NH₂-terminated α-cristobalite SiO₂(101) at 4.9 NH₂ nm⁻², etch step (*O)SiF3 + HF(g) → *OH + SiF4(g) (HF breaking the last Si-O back bond; once the site has reacted with 2 HF), periodic slab with a lateral area of 1.63 nm²; HSE06-D3(BJ)//r²SCAN+rVV10 (remark: not checked against measurements; the surface is metastable, as it has a lower form); adsorption energy E_ads before reaction (negative = exothermic): -0.71 eV; E(separated products) − E(separated reactants): 0.25 eV; energy of reaction for the most favourable site examined, with reactants and products at infinite separation: 0.01 eV; energy of the adsorbed products relative to the separated reactants: -0.20 eV
fluorinated α-Al2O3(0001), with 15.3 F per nm², ligand transfer F* + SiCl(CH3)3 → Cl* + SiF(CH3)3, which hands Cl to a top Al atom (originally bonded to 3 O and 3 F), 1.37 nm² cell; HSE06-D3(BJ)//r²SCAN+rVV10 (remark: not checked against measurements); E_ads before reaction (negative = bound): -0.43 eV; reaction energy with the surface in its lowest-energy configuration found, separated reactants to separated products: 0.65 eV